## Ni5SiSe2, neutral Ni-on-Se antisite in a sheet, 32-atom cell
r²SCAN results
height between the outermost atoms: 6.332 Å
mean outward shift of the defect site's first shell of neighbours: 0.003 Å
largest shift of a host atom: 0.013 Å

## RuTlOCl₄, neutral Ru vacancy in a sheet, 28-atom supercell
r²SCAN results
height between the outermost atoms: 3.514 Å
largest shift of a host atom: 0.376 Å

## rhombohedral HfSeH₂ [R-3m, #166], two-dimensional crystal, 3-layer stack
HSE06+D3 results
height between the outermost atoms: 26.01 Å
mean spacing of the layers: 9.759 Å

## TiSbSe4, neutral Se vacancy (next to 2 Sb and 1 Ti) in a sheet, 36-atom cell
PBEsol results
height between the outermost atoms: 3.510 Å
mean outward shift of the defect site's first shell of neighbours: 0.112 Å
largest shift of a host atom: 0.529 Å

## CuC₄N₂H₄Cl₂, neutral Cl vacancy in a sheet, 26-atom supercell
r²SCAN results
height between the outermost atoms: 4.137 Å
mean outward shift of the defect site's first shell of neighbours: 0.279 Å
largest shift of a host atom: 1.091 Å

## MnPt3O8, neutral O vacancy (next to 1 Mn and 2 Pt) in a sheet, 36-atom cell
r²SCAN results
remark: not the ground state
height between the outermost atoms: 2.020 Å
mean outward shift of the defect site's first shell of neighbours: -0.031 Å
largest shift of a host atom: 0.113 Å

## AuAg₄, (001)-oriented film, thickness ≈ 10 Å, indexed as {100} in the underlying cubic cell, Li substituted for the outermost Ag
PBEsol results
remark: doubtful
height between the outermost atoms: 7.721 Å

## AsP, neutral P vacancy in a sheet, 32-atom supercell
r²SCAN results
height between the outermost atoms: 1.378 Å
mean outward shift of the defect site's first shell of neighbours: -0.002 Å
largest shift of a host atom: 0.091 Å

## MnAsS4, neutral S-on-As antisite in a sheet, 36-atom cell
r²SCAN results
height between the outermost atoms: 2.716 Å
mean outward shift of the defect site's first shell of neighbours: -0.044 Å
largest shift of a host atom: 0.054 Å

## InGa₅Te₃Se₃, neutral Te-on-Ga antisite (site 5 of 5) in a sheet, 36-atom supercell
r²SCAN results
height between the outermost atoms: 6.285 Å
mean outward shift of the defect site's first shell of neighbours: 0.423 Å
largest shift of a host atom: 0.957 Å

## monoclinic ZrNb₂Te₆ [C2/m, #12], two-dimensional crystal, 2-layer stack
r2SCAN+D3(BJ) results
height between the outermost atoms: 10.50 Å
mean spacing of the layers: 6.792 Å

## platinum disulfide, Fe substitutional on Pt in a sheet, 8.33% Fe substitution
r²SCAN results
height between the outermost atoms: 2.492 Å
mean distance from the doped site to its 6 nearest neighbours: 2.321 Å
change in area per atom: -0.844 %

## BiIn₂SbTe₆, neutral In-on-Te antisite (site 4 of 6) in a sheet, 20-atom supercell
r²SCAN results
height between the outermost atoms: 7.426 Å
mean outward shift of the defect site's first shell of neighbours: 0.019 Å
largest shift of a host atom: 0.538 Å

## AgBSe₂, neutral Ag-on-Se antisite (3-fold site) in a sheet, 32-atom supercell
PBEsol results
height between the outermost atoms: 3.973 Å
mean outward shift of the defect site's first shell of neighbours: 0.045 Å

## SnPt₂O₆, neutral O vacancy (next to 1 Pt and 2 Sn) in a sheet, 27-atom supercell
r²SCAN results
height between the outermost atoms: 2.014 Å
mean outward shift of the defect site's first shell of neighbours: -0.043 Å
largest shift of a host atom: 0.147 Å

## ordered BiSbS₁.₅Te₁.₅, neutral Bi vacancy in a sheet, 20-atom supercell
r²SCAN results
height between the outermost atoms: 7.892 Å
mean outward shift of the defect site's first shell of neighbours: 0.127 Å
largest shift of a host atom: 0.572 Å